According to r2SCAN, ZnNi₃Ca₂Si₄ in P-4m2, no. 115 has a DOS within ~0.4 eV of E_F of 0.422 states/eV per atom.
According to r2SCAN, the neutral point defect Mg_Pd (site 2 of 3) in Pd₄MgCa₂Sb₃ in P-4m2, no. 115 (periodic cell with 30 atoms) has a DOS within ~0.4 eV of E_F of 0.375 states/eV per atom.
According to WC, delta-tungsten mononitride in P-6m2, no. 187 has a DOS within ~0.4 eV of E_F of 0.505 states/eV per atom.
According to r2SCAN, the point defect Zn_Cu in CuAuZr in P-6m2, no. 187 (1/12 substitution) has a DOS within ~0.4 eV of E_F of 0.582 states/eV per atom.
At the WC level, Sc₆O in P-31m, no. 162 shows a DOS within ~0.4 eV of E_F of 1.436 states/eV per atom.
According to r2SCAN, a neutral Te interstitial in Ni6AlTe2 in Cm (36-atom cell) has a DOS within ~0.4 eV of E_F of 0.647 states/eV per atom.
According to HSEsol, the neutral point defect Ga_Ag in GaAgAu₅ in P4/mmm, no. 123 (periodic cell with 28 atoms) has a DOS within ~0.4 eV of E_F of 0.259 states/eV per atom.
According to vdW-DF2, the point defect Ga_Al in fluorite-type purple plague (1/16 substitution) has a DOS within ~0.4 eV of E_F of 0.289 states/eV per atom.
At the SOGGA level, the neutral point defect V_As in UAsS in I4/mmm, no. 139 (periodic cell with 30 atoms) shows a DOS within ~0.4 eV of E_F of 1.675 states/eV per atom, a spin polarization around the Fermi energy of 64.37 % and a largest local spin magnetic moment μ_spin of 1.941 Bohr magnetons.
According to r2SCAN, a neutral Rh vacancy in RhCu2Zn5 in C2/m (32-atom cell) has a DOS within ~0.4 eV of E_F of 0.269 states/eV per atom.
At the WC level, Cs2MgPbAs2 in P-4m2 shows a DOS within ~0.4 eV of E_F of 0.208 states/eV per atom.
According to SOGGA, La8RuIrPt2 in P2/m has a DOS within ~0.4 eV of E_F of 0.992 states/eV per atom.
At the HSE06 level, the point defect Au_Rh in RhNbAs₂ in Pnma, no. 62 (1/8 substitution) shows a DOS within ~0.4 eV of E_F of 0.283 states/eV per atom.
At the PBEsol level, P substituting for B in AlB2-type NbB2 in P6/mmm (1 in 16) shows a DOS within ~0.4 eV of E_F of 0.379 states/eV per atom.
At the GAM level, Nb6Fe2CuNi in Fmm2 shows a DOS within ~0.4 eV of E_F of 1.176 states/eV per atom.
At the HSE12 level, the point defect Sn_In in AlInPd₄La₂ in P-3m1, no. 164 (1/4 substitution) shows a DOS within ~0.4 eV of E_F of 0.366 states/eV per atom.
According to HSE06, the point defect Sn_Sb in Pd₆Y₂Sb₃ in P31m, no. 157 (1/9 substitution) has a DOS within ~0.4 eV of E_F of 0.349 states/eV per atom.
According to PBEsol, the point defect Cd_Cu in CuIrMg₂O₆ in R3, no. 146 (1/4 substitution) has a DOS within ~0.4 eV of E_F of 0.581 states/eV per atom.
According to PBEsol, Co₈RhTi₃ in P2/m, no. 10 (remark: doubtful: two programs disagree under PBEsol) has a DOS within ~0.4 eV of E_F of 1.326 states/eV per atom and a spin polarization around the Fermi energy of -11.67 %.
At the r2SCAN level, InLa₂Ge₂ in P4/mbm, no. 127 shows a DOS within ~0.4 eV of E_F of 0.436 states/eV per atom.
At the optB88-vdW level, the neutral point defect Hᵢ in Hf₆CN₂ in P-31m, no. 162 (periodic cell with 27 atoms) shows a DOS within ~0.4 eV of E_F of 0.659 states/eV per atom.
At the PBEsol level, NiFe₅Hf₆ in Immm, no. 71 shows a DOS within ~0.4 eV of E_F of 0.691 states/eV per atom.
According to rVV10, Pt₄SSe₆Te in P1, no. 1 has a DOS within ~0.4 eV of E_F of 0.313 states/eV per atom.
At the r2SCAN level, the point defect Re_Ge in A15-type V₃Ge (1/8 substitution) shows a DOS within ~0.4 eV of E_F of 1.060 states/eV per atom.